{"compound": "amorphous SiO2 with 4.1 OH per nm²", "system": "band of the Si-O stretch of OH bonded to Si (mixed with the bend of OH bonded to Si; the 3rd highest in wavenumber of 3 such; one mode per cell) at the reacting site after the step O-H* + O-Ru(C5H5)* → (O)2Ru* + CpH (earlier: RuCp2 binds at O-H and loses Cp as CpH), 1.5 nm² cell", "method": "PBEsol", "remark": "one small patch, and a learned potential made the glass; the product may have lower forms", "mean bond distance of the stretching bonds [Å]": 1.623}